Crystal & Space group & Case & Theory & Remark & Result \\
\hline
orthorhombic Ta$_2$Ge & Pnma & Si atom occupying a Ge lattice site (Si$_{Ge}$), 1 in 8 & r2SCAN meta-GGA & - & lattice constant a 6.793 Å; lattice constant b 3.520 Å; lattice constant c 8.424 Å; mean distance from the doped site to its 9 nearest neighbours 2.671 Å; change in volume per atom -0.460 % \\
cubic Cu$_3$AsS$_4$ & P$\bar{4}$3m & Ag atom occupying an As lattice site (Ag$_{As}$), 1 in 4 & OFR2 & - & density of states within about 0.4 eV of the Fermi level 0.550 states/eV per atom \\
cubic AlCoRu & F$\bar{4}$3m & - & DFT (PBEsol) & - & density of states within about 0.4 eV of the Fermi level 0.946 states/eV per atom; spin polarisation near the Fermi level 1.02 %; largest spin moment on one atom 1.577 μB \\
tetragonal SnHfSc & P4/nmm & (100) facet, 12.5 Å film & HSE06 hybrid DFT & - & computed band gap 0.0 eV \\
Cu2GeSSe2 & Cmc21 & - & vdW-DF2 & doubtful: it includes the strain energy of another functional's geometry & energy of formation -0.2 eV per atom \\
tetragonal SnRh$_6$Hf & P4/mmm & Bi atom occupying a Sn lattice site (Bi$_{Sn}$), 1 in 4 & BEEF-vdW & doubtful: it includes the strain energy of another functional's geometry & substitution energy 0.9 eV \\
monoclinic ZnSc$_4$S$_2$ & P2$_1$/m & N atom occupying a S lattice site (N$_{S}$), 1 in 8 & r2SCAN meta-GGA & - & lattice constant a 3.619 Å; lattice constant b 12.42 Å; lattice constant c 6.192 Å; mean distance from the doped site to its 6 nearest neighbours 2.291 Å; change in volume per atom -2.884 % \\
MgAg2Cu & I-4m2 & (100) surface, 5.9 Å film & HSE06 hybrid DFT & - & computed band gap 0.0 eV \\
ThC & - & slab model of the (001) surface, about 8 Å thick, with Zr for the outermost Th & r2SCAN meta-GGA & - & work function 4.2 eV \\
tetragonal InNb$_5$ & P4/mmm & (110) facet, 9.6 Å film & r2SCAN meta-GGA & - & density of states within about 0.2 eV of the Fermi level 1.092 states/eV per atom \\
monoclinic W$_4$S$_3$Te$_5$ & Cm & - & r2SCAN+rVV10 & - & mean distance from S to its 3 nearest neighbours 2.424 Å \\
orthorhombic PtPd$_2$Ge$_2$ & Cmc2$_1$ & (010) facet, 13.6 Å film & rev-vdW-DF2 & - & work function 4.7 eV \\